A Zn atom (bonded to 4 O; 3.53 Å from the defect) at an O vacancy (charge +2; the missing O was bonded to 3 In and 1 Zn; nearest metals Zn at 2.1 Å, In at 2.4 Å, In at 2.6 Å, In at 2.7 Å and Zn at 2.8 Å) in amorphous In-Zn-O with In:Zn = 1:1 was studied in r²SCAN (remark: such values missed their lab check; a learned potential made the glass), where its ⁶⁷Zn quadrupolar coupling constant C_Q equals 33.4 MHz and its quadrupolar asymmetry parameter η_Q equals 0.89.

Within r²SCAN, a Zn atom (bonded to 4 O; 3.26 Å from the defect) at an O vacancy holding two H (charge +2; as one H on metal and a hydroxyl; the missing O was bonded to 3 In and 1 Ga; nearest metals Ga at 1.9 Å, In at 2.3 Å, In at 2.4 Å, In at 2.6 Å and In at 3.5 Å) in low-density a-InGaZnO4 model with ρ = 5.53 g·cm⁻³ (remark: such values missed their lab check; a learned potential made the glass; includes a lasting rearrangement of the glass) is found to have a ⁶⁷Zn quadrupolar coupling constant C_Q of -23.4 MHz and a quadrupolar asymmetry parameter η_Q of 0.81.

A Zn atom (bonded to 5 O; to 4 O without the defect; 3.55 Å from the defect) at an O vacancy holding one H (charge -1; as H on metal; the missing O was bonded to 2 In and 2 Zn; nearest metals Zn at 1.5 Å, In at 2.1 Å, In at 2.2 Å, Zn at 2.4 Å and In at 3.4 Å) in amorphous 2:1:1 indium-gallium-zinc oxide was studied in LAK on r²SCAN geometries (remark: such values missed their lab check; a learned potential made the glass; it may ionize in a larger cell; metals trap two of the electrons, and in HSE06 such forms are almost never as stable as charge +1), where its ⁶⁷Zn quadrupolar coupling constant C_Q equals 15.6 MHz.

Within r²SCAN, a Zn atom (bonded to 4 O; 2.83 Å from the defect) at interstitial H (charge +1; as a hydroxyl; nearest metals Zn at 2.3 Å, Ga at 2.4 Å, Zn at 2.6 Å, Zn at 2.8 Å and Ga at 3.1 Å) in amorphous Ga-Zn oxide (Ga:Zn = 2:1) (remark: such values missed their lab check; a learned potential made the glass) is found to have a ⁶⁷Zn quadrupolar coupling constant C_Q of -15.1 MHz and a quadrupolar asymmetry parameter η_Q of 0.64.

Within r²SCAN with semicore states, a Zn atom (bonded to 4 O at 1.94 to 2.02 Å) (the lower in coupling of 2 such) in amorphous 5:1:6 indium-gallium-zinc oxide (defect-free, quenched sample 2) (remark: such values missed their lab check; a learned potential made the glass) is found to have a ⁶⁷Zn quadrupolar coupling constant C_Q of -19.2 MHz.

Within r²SCAN, a Zn atom (bonded to 4 O at 1.96 to 2.09 Å) in amorphous In-Zn oxide (In:Zn = 1:5) (defect-free, quenched sample 2) (remark: such values missed their lab check; a learned potential made the glass) is found to have a ⁶⁷Zn quadrupolar coupling constant C_Q of 19.3 MHz and a quadrupolar asymmetry parameter η_Q of 0.43.

A Zn atom (bonded to 3 O and 1 H; to 4 O without the defect; 1.70 Å from the defect) at interstitial H (charge -1; as H on metal; nearest metals Zn at 1.7 Å, Zn at 1.7 Å, Ga at 2.6 Å, Zn at 2.7 Å and Ga at 3.0 Å) in amorphous In-Ga-Zn oxide (In:Ga:Zn = 1:3:6) was studied in r²SCAN (remark: such values missed their lab check; a learned potential made the glass; usually not the lowest form at this charge; the sign means little, as η is near 1), where its ⁶⁷Zn quadrupolar coupling constant C_Q equals -18.8 MHz and its quadrupolar asymmetry parameter η_Q equals 0.90.

A Zn atom (bonded to 4 O; 3.02 Å from the defect) at an O vacancy (charge 0; the missing O was bonded to 2 In and 2 Zn; nearest metals Zn at 1.7 Å, In at 2.2 Å, In at 2.6 Å, Zn at 3.0 Å and Ga at 3.1 Å) in amorphous 1:1:2 indium-gallium-zinc oxide was studied in r²SCAN (remark: such values missed their lab check; a learned potential made the glass), where its ⁶⁷Zn quadrupolar coupling constant C_Q equals 24.1 MHz and its quadrupolar asymmetry parameter η_Q equals 0.26.

Within r²SCAN, a Zn atom (bonded to 5 O at 2.08 to 2.17 Å) in amorphous In-Zn-O with In:Zn = 1:3 (defect-free, quenched sample 3) (remark: such values missed their lab check; a learned potential made the glass) is found to have a ⁶⁷Zn quadrupolar coupling constant C_Q of 20.3 MHz and a quadrupolar asymmetry parameter η_Q of 0.35.

A Zn atom (bonded to 4 O; 3.69 Å from the defect) at an O vacancy holding two H (charge +2; as one H on metal and a hydroxyl; the missing O was bonded to 2 Ga and 1 Zn; nearest metals Ga at 1.8 Å, Ga at 1.9 Å, Zn at 2.3 Å, Zn at 2.7 Å and Zn at 3.6 Å) in amorphous Ga-Zn oxide (Ga:Zn = 1:2) was studied in HSE06 on r²SCAN geometries (remark: such values missed their lab check; a learned potential made the glass), where its ⁶⁷Zn quadrupolar coupling constant C_Q equals 10.5 MHz.